Simulation summary

[rev-vdW-DF2//r2SCAN+rVV10] AlN(0001), with NH2 on three in four of the top Al atoms and NH3 on the rest, carrying the product of RuCpEt(CO)2 → Ru(C5H5)Et(CO)* + CO, reaction Ru(C5H5)Et(CO)* + H2 → Ru(C5H5)Et(CO)(H2) (which leaves the surface, with the co-reactant's H-H bond parted), 1.00 nm² supercell (remark: not checked against measurements; the polar slab has an unscreened field; the precursor's own reaction is doubtful): ETS − EIS, with the adsorbed state as initial state (IS) = 0.65 eV, transition-state level, with the zero of energy at the separated reactants = 0.56 eV, reaction energy with the products still adsorbed, referenced to the separated reactants = -0.45 eV, net reaction energy with reactants and products at infinite separation = 0.02 eV, desorption energy E_des of the gas-phase product = 0.47 eV
[ωB97M-V//r2SCAN+rVV10] hydroxylated monoclinic HfO2(-111), with 2.3 terminal OH and 2.3 bridging OH per nm², reaction O-H* + Ru(EtCp)2 → O-Ru(EtCp)* + EtCpH (Ru(EtCp)2 = bis(ethylcyclopentadienyl)ruthenium) at a full inhibitor layer of (dimethylamino)trimethylsilane (bound by SiMe3(NMe2) + H* → SiC3H9* + C2H7N; 3.1 per nm²), 1.31 nm² cell (remark: not checked against measurements; crowded by its periodic images; from a constrained structure, not a true saddle): ETS − EIS, with the adsorbed state as initial state (IS) = 6.58 eV
[RPBE//r2SCAN+rVV10] bare Ru(0001), reaction Ru(acac)3 → Ru(acac)2* + acac* (Ru(acac)3 = tris(acetylacetonato)ruthenium), 1.57 nm² cell (remark: r2SCAN+rVV10 missed its lab check on barriers; a higher saddle may lie on the way; crowded by its periodic images; the adsorbed molecule has a nearly broken bond): ETS − EIS, with the adsorbed state as initial state (IS) = 1.10 eV
[ωB97M-V//r2SCAN+rVV10] Cl-terminated Si0.5Ge0.5(100)-(2×1) (one Cl per dimer atom), reaction PH2(tBu) → PH(tBu)* + H* (PH2(tBu) = (tert-butyl)phosphine), 1.22 nm² supercell (remark: r2SCAN+rVV10 missed its lab check on barriers; a lower, reacted state exists; one random arrangement of the alloy): ETS − EIS, with the adsorbed state as initial state (IS) = 1.33 eV
[optB88-vdW//r2SCAN+rVV10] amorphous Ta2O5 with 4.7 OH/nm² after Ru(chd)(CO)3 → Ru(chd)(CO)2* + CO, reaction Ru(chd)(CO)2* + H2 → Ru(chd)(CO)(H2)* + CO, 1.27 nm² supercell (remark: not checked against measurements; one patch of a glass that a learned potential made; the ligand could probably leave far faster unaided; the precursor's own reaction is doubtful; the slab has a lower form): ETS − EIS, with the adsorbed state as initial state (IS) = 1.67 eV, transition-state level, with the zero of energy at the separated reactants = 1.56 eV
[r2SCAN+rVV10] clean tungsten (110) surface, reaction SiMe2(tBu)(NMe2) → C8H20NSi* + H* (by C-H scission; SiMe2(tBu)(NMe2) = (tert-butyl)(dimethylamino)dimethylsilane), 1.13 nm² supercell (remark: this method missed its lab check on barriers): ETS − EIS, with the adsorbed state as initial state (IS) = 0.35 eV, transition-state level, with the zero of energy at the separated reactants = -0.90 eV
[rev-vdW-DF2//r2SCAN+rVV10] amorphous MoO3 with 4.1 OH per nm² (a model of molybdenum's native oxide), carrying the product of O-H* + MoO2(acac)2 → O-MoO2(acac)* + Hacac, reaction MoO2(acac)* + H2 → MoHO2* + Hacac, 1.46 nm² cell (remark: not checked against measurements; from a constrained structure, not a true saddle; one patch of a glass that a learned potential made; the precursor's own reaction is doubtful): ETS − EIS, with the adsorbed state as initial state (IS) = 1.45 eV, transition-state level, with the zero of energy at the separated reactants = 1.36 eV
[optB88-vdW//r2SCAN+rVV10] TiN(111) capped by 1 ML O in the next-layer N positions, with one in three O bearing H, reaction C5H13O2Si* + H2 → C5H14O2Si + H* at a full inhibitor layer of trimethoxy(propyl)silane (bound by Si(nPr)(OMe)3 + H* → SiC5H13O2* + CH4O; 1.8 per nm²), 1.62 nm² supercell (remark: r2SCAN+rVV10 missed its lab check on layers' densities and losses; a lower path may exist): ETS − EIS, with the adsorbed state as initial state (IS) = 2.91 eV, transition-state level, with the zero of energy at the separated reactants = 2.76 eV
[rev-vdW-DF2//r2SCAN+rVV10] OH-terminated amorphous Al2O3 (7.2 OH nm⁻²), reaction C8H11O3Si* + H2 → C8H12O3Si + H* at a full inhibitor layer of trimethoxy(phenyl)silane (bound by SiPh(OMe)3 + H* → SiC8H11O2* + CH4O; 1.8 per nm²), 1.11 nm² supercell (remark: r2SCAN+rVV10 missed its lab check on layers' densities and losses; crowded by its periodic images; one patch of a glass that a learned potential made; the slab has a lower form): ETS − EIS, with the adsorbed state as initial state (IS) = 1.86 eV, transition-state level, with the zero of energy at the separated reactants = 1.78 eV
[optB88-vdW//r2SCAN+rVV10] OH-terminated amorphous SiO2 (4.1 OH nm⁻²), reaction Co(CO)3(NO) → Co(CO)2(NO)* + CO, 1.45 nm² supercell (remark: r2SCAN+rVV10 missed its lab check on barriers; one patch of a glass that a learned potential made; the slab has a lower form): ETS − EIS, with the adsorbed state as initial state (IS) = 1.44 eV, transition-state level, with the zero of energy at the separated reactants = 0.57 eV
[HSE06-D3(BJ)//r2SCAN+rVV10] amorphous WO3 with 4.1 OH per nm² (a model of tungsten's native oxide), carrying the product of Ru(PhEt)(Et-chd) → Ru(PhEt)* + Et-chd, reaction Ru(PhEt)* + H2 → RuH(PhEt)* + H* (with that H on an atom that held the fragment), 1.46 nm² supercell (remark: not checked against measurements; a lower path may exist; its electronic state is in doubt; one patch of a glass that a learned potential made; the precursor's own reaction is doubtful): ETS − EIS, with the adsorbed state as initial state (IS) = 0.72 eV, transition-state level, with the zero of energy at the separated reactants = 0.60 eV
[rev-vdW-DF2//r2SCAN+rVV10] bare C54-phase TiSi2(001), reaction HfCp(OMe)3 → C8H13HfO3* + H* (by C-H scission; HfCp(OMe)3 = (cyclopentadienyl)trimethoxohafnium), 1.57 nm² supercell (remark: r2SCAN+rVV10 missed its lab check on barriers; other bonds change too; the slab has a lower form): ETS − EIS, with the adsorbed state as initial state (IS) = 0.91 eV, transition-state level, with the zero of energy at the separated reactants = -2.36 eV